Task: estimate the r2SCAN + spin-orbit coupling result for hole carriers in Cl₂La₃Si₃ [#12] (remark: The undoped crystal's own electrons and holes change the coefficient by 10 μV/K or more up to 10²¹ per cm³ at 300 K, up to 10²¹ at 600 K and up to 10²¹ at 900 K, and the second set's often at heavier doping and lower temperature too. Those values, of which some even have their sign reversed, hang on the overlap, and on giving electrons and holes the same relaxation time. r2SCAN can close a real gap. HSE06 gives these bands no gap).
Answer: Seebeck coefficient at 300 K (doping 1e+18 per cm³) -5 μV/K, Seebeck coefficient at 300 K (doping 1e+19 per cm³) -5 μV/K, Seebeck coefficient at 300 K (doping 1e+20 per cm³) -5 μV/K and Seebeck coefficient at 300 K (doping 1e+21 per cm³) -12 μV/K

Q: What does r²SCAN give for Ca2In9Ga [P4/mmm]?
A: The energy above hull is 68 meV/atom.

In the lab, the interface of GaAs with In0.5Al0.5P shows a conduction band offset of 0.31 eV (In0.5Al0.5P's edge is the higher).
Task: estimate the HSE06 + spin-orbit coupling result for the GaAs/In₀.₅Al₀.₅P heterojunction on GaAs(110).
Answer: electron barrier from the first layer into the second 0.185 eV

Task: estimate the r2SCAN + spin-orbit coupling result for Mn2TaSe6 [C2/m].
Answer: orbital moments (spins along [−0.70 0 1], Mn) 0.029 μB, orbital moments (spins along [−0.70 0 1], Ta) -0.019 μB and orbital moments (spins along b, Mn) 0.027 μB

Task: estimate the HSE06 result for EuCoF6 [P-1].
Answer: calculated band gap 4.2 eV

Task: estimate the r2SCAN + spin-orbit coupling result for SSb₂Se₂ [#166] (remark: The undoped crystal's own electrons and holes change the coefficient by 10 μV/K or more up to 10¹⁸ per cm³ at 300 K, up to 10¹⁹ at 600 K and up to 10²⁰ at 900 K, and the second set's often at heavier doping and lower temperature too. Those values hang on the gap, and on giving electrons and holes the same relaxation time. r2SCAN usually makes a gap too narrow. HSE06 gives these bands a gap of 0.18 eV).
Answer: undoped Seebeck coefficient (a, 600 K) -26 μV/K and undoped Seebeck coefficient (a, 900 K) -9 μV/K

Q: What does r²SCAN give for Al₃PtU₂ [#194]?
A: The field gradient Vzz (Pt) is 3.82 ×10²¹ V/m² and the field gradient's asymmetry (Pt) is 0.00.

Task: estimate the r²SCAN result for F₂N₄NbSr₅ [#38].
Answer: electron density of states mass 1.3 m_e, effective density of conduction states at 300 K 3.6e+19 per cm³, distance to the next conduction band of its spin 0.35 eV, hole mass 1.4 m_e, hole density of states mass 1.4 m_e and effective density of valence states at 300 K 4.2e+19 per cm³

Task: estimate the r²SCAN result for HfMgPt₂ [#123].
Answer: field gradient Vzz (Hf) 1.07 ×10²¹ V/m²

Q: What does HSE06 give for Va_{Zn} in C₂CaO₆Zn [#148] (remark: further charges may be stable)?
A: The transition level above valence band (0/-1) is 1.14 eV and the transition level below conduction band (0/-1) is 5.04 eV.

Task: estimate the r2SCAN+rVV10 shifted to the HSE06 gap result for K2CaCl6 [C2/m].
Answer: Abbe number 17

Q: What does r²SCAN give for Ba₂N₅NbW [#36]?
A: The rms displacement along one axis at 0 K (Ba) is 0.037 Å, the rms displacement along one axis at 0 K (Nb) is 0.035 Å, the rms displacement along one axis at 0 K (W) is 0.028 Å and the rms displacement along one axis at 0 K (N) is 0.058 Å.

Q: What does r2SCAN + spin-orbit coupling give for V2RhPt8 [C2/m]?
A: The magnetic anisotropy constant is 3.41 MJ/m³ and the magnetic anisotropy energy is 1.7 meV per magnetic atom.

Task: estimate the r2SCAN+U result for Br₆HgNaNp [#149].
Answer: quadrupole coupling size (Hg) 9.54 MHz and highest NQR line (Hg) 5.11 MHz

Task: estimate the HSE06 result for Nb2MoTe4Se2 [R3m].
Answer: calculated band gap 0.1 eV

Q: What does r²SCAN give for BaTiIrO6 [P312]?
A: The rms displacement along one axis at 298 K (Ba) is 0.102 Å, the rms displacement along one axis at 298 K (Ti) is 0.095 Å, the rms displacement along one axis at 298 K (Ir) is 0.077 Å and the rms displacement along one axis at 298 K (O) is 0.101 Å.

Task: estimate the HSE06 result for the (Va_{Al} + Hᵢ) complex in rhombohedral lanthanum aluminate [#167] (remark: the host may rearrange around v_Al–H_i(+2); the host may rearrange around v_Al(+2); a lower state of v_Al(+2) may be missing; a level of v_Al–H_i may be missing).
Answer: binding energy (positive if they attract) (Fermi level at the valence band's top) 1.20 eV

Task: estimate the HSE06 + spin-orbit coupling result for Ba₂GaPSn [#11].
Answer: undoped Seebeck coefficient (third, 300 K) -1 μV/K

Q: What does r2SCAN with HSE06 band edges give for Znᵢ in O₉V₂Zn₄ [#4] (in the growth that favours it most)?
A: The formation energy with Fermi level at valence band top (charge +1) is -0.40 eV.

Q: What does r²SCAN give for AuGa [#62]?
A: The field gradient Vzz (Au) is -9.45 ×10²¹ V/m², the field gradient's asymmetry (Au) is 0.75, the quadrupole coupling size (Au) is 125 MHz and the highest NQR line (Au) is 68.0 MHz.

Q: What does r²SCAN give for LaAgMo2O8 [I-4]?
A: The rms displacement along one axis at 298 K (Ag) is 0.121 Å, the rms displacement along one axis at 298 K (La) is 0.081 Å, the rms displacement along one axis at 298 K (Mo) is 0.086 Å and the rms displacement along one axis at 298 K (O) is 0.109 Å.

Task: estimate the r²SCAN result for Ag₂CdS₃SiTe [#8].
Answer: rms displacement at 298 K (Ag, a) 0.181 Å, rms displacement at 298 K (Ag, b) 0.209 Å, rms displacement at 298 K (Ag, c) 0.168 Å, rms displacement at 298 K (Cd, a) 0.134 Å, rms displacement at 298 K (Cd, b) 0.143 Å and rms displacement at 298 K (Cd, c) 0.151 Å

Task: estimate the r²SCAN result for Sc3IrIn3Si2 [P-62m].
Answer: field gradient Vzz (Si) -2.37 ×10²¹ V/m²

Task: estimate the r2SCAN with HSE06 band edges result for interstitial As in GeAs2O4 [P21/c] (in the growth that favours it most) (remark: further charges may be stable).
Answer: formation energy with Fermi level at valence band top (charge +2) -0.19 eV

Q: What does r2SCAN+rVV10 give for Ba₆P₂Pd [#12]?
A: The nearest neighbours (Ba–P) is 3.13 Å and the nearest neighbours (Ba–Pd) is 3.16 Å.

Q: What does r²SCAN give for CrMgRh₆ [#123]?
A: The Neel temperature is 388 K, the Curie Weiss temperature is 413 K, the magnon bandwidth is 343 meV and the fastest magnon speed is 37 km/s.

Q: What does r²SCAN give for Hf₄IrPd₃ [#6]?
A: The field gradient Vzz (Ir) is 26.0 ×10²¹ V/m², the field gradient's asymmetry (Ir) is 0.12, the quadrupole coupling size (Ir) is 512 MHz and the highest NQR line (Ir) is 257 MHz.

Q: What does r²SCAN give for recoil-free γ-ray resonance absorption by iridium-193 in Ir₂Nb₃Rh₃ [#47]?
A: The quadrupole splitting (Ir) is -0.55 mm/s, the field gradient Vzz (Ir) is -3.39 ×10²¹ V/m² and the field gradient's asymmetry (Ir) is 0.62.

Q: What does HSE06 give for O_{As} in As₄Be₂GeSi [#82]?
A: The transition level above valence band (+1/0) is 0.21 eV, the transition level below conduction band (+1/0) is 1.04 eV, the transition level above valence band (0/-1) is 0.67 eV and the transition level below conduction band (0/-1) is 0.59 eV.

Q: What does r2SCAN + spin-orbit coupling give for Co₆La₁₂Mg [#204]?
A: The magnetic anisotropy constant is 0.20 MJ/m³ and the magnetic anisotropy energy is 0.11 meV per magnetic atom.

Task: estimate the r2SCAN+rVV10 result for Mg4MnTe5 [I-4].
Answer: rms displacement at 298 K (Mg, c) 0.143 Å, rms displacement at 298 K (Mg, perpendicular to c) 0.142 Å, rms displacement at 298 K (Mn, c) 0.140 Å, rms displacement at 298 K (Mn, perpendicular to c) 0.139 Å, rms displacement at 298 K (Te, c) 0.131 Å and rms displacement at 298 K (Te, perpendicular to c) 0.130 Å

Q: What does r2SCAN + spin-orbit coupling give for FeCoGeSi [P21]?
A: The magnetic anisotropy constant is 0.070 MJ/m³ and the magnetic anisotropy energy is 0.020 meV per magnetic atom.